Computed values

Compound; Case; Theory; Remark; Ionization energy [eV]
GeSe; sheet; HSE06@PBE; -; 4.36
Sn3PbS2Se2; sheet, -0.75% biaxial strain in its plane; optB88-vdW; doubtful; 4.47
BiGe2SbS5; ultrathin sheet; GGA-PBE; doubtful; 5.68
InSbTe3; sheet, +1% uniaxial strain along a shortest lattice vector; GGA-PBE; doubtful; 4.93
As2SeS2; ultrathin sheet; RPBE; -; 5.64
PbCl2; sheet; GGA-PBEsol; -; 7.21
ordered ZrS0.5Se1.5; ultrathin sheet; HSE; -; 6.35
GeSb2S4; ultrathin sheet; HSE06@PBE; doubtful; 6.07
AlGa2Sb3S9; sheet; HSE; doubtful; 6.26
SnBiSbSe4; sheet; GGA-PBE; doubtful; 5.52
indium(II) sulfide (InS); ultrathin sheet, in-plane ε_xx = ε_yy = +0.5%; PW91; -; 5.78
CdO; sheet, +1.2% biaxial strain in its plane; HSE; -; 4.99